At the DFT (r2SCAN) level, the (10-10) face of hexagonal Cu5Si [P-62m, No. 189] (7.6 Å film) shows a specific surface energy of 1.60 J m-2. According to hybrid DFT (HSE06), monoclinic Pd8Cu3 [C2/m, No. 12] has a D(E) averaged from about 0.4 eV below to about 0.4 eV above E_F of 0.751 states/eV per atom. According to DFT (r2SCAN), a fluorine atom occupying an oxygen lattice site (F_O) (4-fold site) in triclinic Na4MoN2O2 [P-1, No. 2] (1 in 8) (remark: doubtful: differences from other cells or methods may come from unequal k-meshes, smearings or other settings) has a maximum local spin moment of 0.310 μ_B. At the HISS+SOC level, the (11-20) face of trigonal PbAl2ZrO6 [P-3m1, No. 164] (6.9 Å film) shows a calculated E_gap of 3.21 eV.